Computed values

Calculations on tetragonal InGaP2(100) [zincblende (110)] covered by tetragonal AgAlSe2(110), lattice match 2 with r²SCAN+rVV10 yield a work of separation of 0.58 J/m², a shortest distance across of 2.30 Å and an interface dipole of -0.01 eV.
Calculations on tetragonal AgYTe2(100) covered by monoclinic Ta2O5(111) with r²SCAN+rVV10 yield a work of separation of 0.76 J/m², a shortest distance across of 2.15 Å and an interface dipole of -1.20 eV.
Calculations on tetragonal AlInAs2(100) [zincblende (110)] deposited on cubic CdSe(110) with r²SCAN+rVV10 with HSE06 band edges (remark: not checked against measurements) yield a valence offset (film less substrate) of 0.76 eV and a conduction offset (film less substrate) of 0.76 eV.
With r²SCAN+rVV10, we obtain for monoclinic TiS3(10-1) covered by tetragonal Zr2Ni(110) (remark: this method failed a lab check: work of separation) a work of separation of 4.23 J/m².